Simulation summary

Task: estimate the one-shot HSE06 on r2SCAN+rVV10 orbitals and geometries result for a free-standing (010) film of 6 cation layers cut from monoclinic (P21/c) Hf0.5Zr0.5O2 (Hf and Zr in alternate planes, with 2 × (O added as a peroxide) on each face per 27 Å² cell) (remark: not checked against measurements; the k-mesh can miss a band edge).
Answer: VBM depth below the mean vacuum level of the two faces 8.60 eV, electron affinity averaged over both surfaces 3.60 eV and calculated Eg (counting any surface states) 5.01 eV

Q: What does r2SCAN+rVV10 give for a polar o-phase (Pca21) ZrO2 (111) film with 8 layers of metal ions and vacuum on both sides (polar c axis, F⁻ adsorption on the positive face and F-for-O substitution on the negative face, 1 of each per 46 Å² surface cell) (remark: the same calculation in HSE06 missed its lab check; the k-mesh can miss a band edge)?
A: The IE from the bulk valence band edge (P⁺ face) is 7.41 eV and the bulk-referenced ionization potential of the negatively polarized surface is 7.12 eV.

Task: estimate the HSE06 on r2SCAN+rVV10 geometries result for a polar o-phase (Pca21) HfO2 (010) film with 6 layers of metal ions and vacuum on both sides (polar axis along c, under +3% biaxial strain, clean surfaces) (remark: this method missed its lab check; it may have no barrier to the lower form; only metastable; the k-mesh can miss a band edge).
Answer: ionization energy (IE) from the bulk VBM to the mean vacuum level of the two faces 8.77 eV